Task: estimate the r2SCAN result for a Zn atom (bonded to 4 O; 4.00 Å from the defect) at interstitial H (charge +1; as a hydroxyl; nearest metals Zn at 2.2 Å, Zn at 2.5 Å, Zn at 2.5 Å, In at 2.7 Å and Zn at 3.1 Å) in In-Ga-Zn oxide (amorphous, 1:1:2 metal atomic ratio) (remark: such values missed their lab check; a learned potential made the glass).
Answer: ⁶⁷Zn quadrupole coupling C_Q (eQV_zz/h) 20.1 MHz and asymmetry parameter of the nuclear quadrupole interaction 0.46

Task: estimate the HSE06 on r²SCAN geometries result for a Zn atom (bonded to 4 O; 3.98 Å from the defect) at an O vacancy (charge 0; the missing O was bonded to 2 In and 1 Ga; nearest metals In at 1.9 Å, In at 2.0 Å, Ga at 2.9 Å, Zn at 3.9 Å and Zn at 4.0 Å) in amorphous InGaZnO4 with a low mass density of 5.53 g cm⁻³ (remark: such values missed their lab check; a learned potential made the glass; the sign means little, as η is near 1).
Answer: ⁶⁷Zn quadrupole coupling C_Q (eQV_zz/h) 23.2 MHz

Task: estimate the HSE06 on r²SCAN geometries result for a Zn atom (bonded to 4 O; 3.73 Å from the defect) at an O vacancy holding one H (charge +1; as H on metal; the missing O was bonded to 2 Ga and 1 Zn; nearest metals Ga at 1.7 Å, Zn at 1.8 Å, Ga at 3.0 Å, Zn at 3.5 Å and Zn at 3.5 Å) in amorphous ternary oxide containing gallium and zinc in a mole ratio of 1 to 5 (remark: such values missed their lab check; a learned potential made the glass; includes a lasting rearrangement of the glass).
Answer: ⁶⁷Zn quadrupole coupling C_Q (eQV_zz/h) -18.3 MHz

Task: estimate the LAK on r²SCAN geometries result for a Zn atom (bonded to 3 O; 3.57 Å from the defect) at interstitial H (charge +1; as a hydroxyl; nearest metals Ga at 2.4 Å, Ga at 2.5 Å, Zn at 2.8 Å, Zn at 2.9 Å and Zn at 3.3 Å) in amorphous ternary oxide containing gallium and zinc in a mole ratio of 2 to 1 (remark: such values missed their lab check; a learned potential made the glass; includes a lasting rearrangement of the glass).
Answer: ⁶⁷Zn quadrupole coupling C_Q (eQV_zz/h) 59.7 MHz

Task: estimate the HSE06 on r²SCAN geometries result for a Zn atom (bonded to 4 O at 1.91 to 2.04 Å) (the higher in coupling of 2 such) in In-Ga-Zn oxide (amorphous, 1:1:4 metal atomic ratio) (sample 3, generated by quenching, no defect introduced) (remark: such values missed their lab check; a learned potential made the glass).
Answer: ⁶⁷Zn quadrupole coupling C_Q (eQV_zz/h) 20.0 MHz

Task: estimate the HSE06 on r²SCAN geometries result for a Zn atom (bonded to 4 O; 3.15 Å from the defect) at interstitial H (charge -1; as H on metal; nearest metals In at 1.9 Å, In at 2.0 Å, Zn at 2.5 Å, Ga at 2.7 Å and Zn at 3.1 Å) in In-Ga-Zn oxide (amorphous, 2:2:1 metal atomic ratio) (remark: such values missed their lab check; a learned potential made the glass; usually not the lowest form at this charge; includes a lasting rearrangement of the glass).
Answer: ⁶⁷Zn quadrupole coupling C_Q (eQV_zz/h) 20.9 MHz

Task: estimate the r2SCAN result for a Zn atom (bonded to 4 O at 1.95 to 2.04 Å) in In-Ga-Zn oxide (amorphous, 3:1:2 metal atomic ratio) (sample 5, generated by quenching, no defect introduced) (remark: such values missed their lab check; a learned potential made the glass).
Answer: ⁶⁷Zn quadrupole coupling C_Q (eQV_zz/h) 13.3 MHz and asymmetry parameter of the nuclear quadrupole interaction 0.63

Task: estimate the HSE06 on r²SCAN geometries result for a Zn atom (bonded to 5 O; 3.49 Å from the defect) at an O vacancy holding one H (charge +1; as H on metal; the missing O was bonded to 1 In, 1 Ga and 2 Zn; nearest metals Zn at 1.9 Å, In at 2.0 Å, Ga at 2.9 Å, Zn at 3.5 Å and Zn at 3.6 Å) in amorphous In-Ga-Zn oxide (In:Ga:Zn = 5:1:6) (remark: such values missed their lab check; a learned potential made the glass; includes a lasting rearrangement of the glass).
Answer: ⁶⁷Zn quadrupole coupling C_Q (eQV_zz/h) 14.1 MHz

Q: What does LAK on r²SCAN geometries give for a Zn atom (bonded to 5 O; 3.24 Å from the defect) at an O vacancy (charge +2; the missing O was bonded to 2 In and 2 Ga; nearest metals In at 2.2 Å, In at 2.5 Å, Ga at 2.5 Å, Ga at 2.6 Å and In at 3.0 Å) in In-Ga-Zn oxide (amorphous, 2:1:1 metal atomic ratio) (remark: such values missed their lab check; a learned potential made the glass; includes a lasting rearrangement of the glass)?
A: The ⁶⁷Zn quadrupole coupling C_Q (eQV_zz/h) is 19.9 MHz.

Task: estimate the LAK on r²SCAN geometries result for a Zn atom (neighbours O at 1.90, 1.97 and 2.02 Å; H at 1.72 Å; nearest metal Zn at 2.75 Å; 1.72 Å from the defect) at an O vacancy holding one H (charge -1; as H on metal; the missing O was bonded to 1 In and 2 Zn; nearest metals Zn at 1.8 Å, Zn at 2.0 Å, In at 2.2 Å, In at 3.2 Å and Zn at 3.3 Å) in amorphous ternary oxide containing indium and zinc in a mole ratio of 1 to 2 (remark: such values missed their lab check; a learned potential made the glass; it may ionize in a larger cell; metals trap two of the electrons, and in HSE06 such forms are almost never as stable as charge +1).
Answer: ⁶⁷Zn quadrupole coupling C_Q (eQV_zz/h) 11.1 MHz and asymmetry parameter of the nuclear quadrupole interaction 0.38

Q: What does HSE06 on r²SCAN geometries give for a Zn atom (bonded to 4 O at 1.87 to 2.33 Å) in amorphous ternary oxide containing indium and zinc in a mole ratio of 2 to 1 (sample 1, generated by quenching, no defect introduced) (remark: such values missed their lab check; a learned potential made the glass)?
A: The ⁶⁷Zn quadrupole coupling C_Q (eQV_zz/h) is 36.6 MHz.

Q: What does r2SCAN give for a Zn atom (neighbours O at 1.92, 2.00 and 2.06 Å; H at 1.63 Å; nearest metal Zn at 2.58 Å; 1.63 Å from the defect) at an O vacancy holding one H (charge +1; as H on metal; the missing O was bonded to 4 Zn; nearest metals Zn at 1.9 Å, Zn at 2.0 Å, Zn at 2.0 Å, Zn at 2.8 Å and Zn at 3.1 Å) in amorphous ternary oxide containing indium and zinc in a mole ratio of 1 to 5 (remark: such values missed their lab check; a learned potential made the glass)?
A: The ⁶⁷Zn quadrupole coupling C_Q (eQV_zz/h) is 17.8 MHz and the asymmetry parameter of the nuclear quadrupole interaction is 0.33.

Q: What does LAK on r²SCAN geometries give for a Zn atom (bonded to 5 O at 1.95 to 2.19 Å) in In-Ga-Zn oxide (amorphous, 4:2:3 metal atomic ratio) (sample 1, generated by quenching, no defect introduced) (remark: such values missed their lab check; a learned potential made the glass)?
A: The ⁶⁷Zn quadrupole coupling C_Q (eQV_zz/h) is -13.0 MHz.

Task: estimate the r2SCAN result for a Zn atom (bonded to 4 O; 3.65 Å from the defect) at an O vacancy holding one H (charge +1; as H on metal; the missing O was bonded to 2 Ga and 2 Zn; nearest metals Zn at 1.8 Å, Zn at 2.0 Å, Ga at 2.5 Å, Zn at 3.0 Å and Ga at 3.0 Å) in amorphous ternary oxide containing gallium and zinc in a mole ratio of 1 to 1 (remark: such values missed their lab check; a learned potential made the glass).
Answer: ⁶⁷Zn quadrupole coupling C_Q (eQV_zz/h) -20.5 MHz and asymmetry parameter of the nuclear quadrupole interaction 0.51

Task: estimate the r²SCAN with semicore states result for a Zn atom (bonded to 5 O at 1.95 to 2.31 Å) in In-Ga-Zn oxide (amorphous, 1:3:6 metal atomic ratio) (sample 2, generated by quenching, no defect introduced) (remark: such values missed their lab check; a learned potential made the glass; the sign means little, as η is near 1).
Answer: ⁶⁷Zn quadrupole coupling C_Q (eQV_zz/h) -12.3 MHz

Task: estimate the HSE06 on r²SCAN geometries result for a Zn atom (bonded to 5 O at 1.90 to 2.29 Å) in amorphous In-Ga-Zn oxide (In:Ga:Zn = 2:1:2) (defect-free, quenched sample 4) (remark: such values missed their lab check; a learned potential made the glass).
Answer: ⁶⁷Zn quadrupole coupling C_Q (eQV_zz/h) 15.3 MHz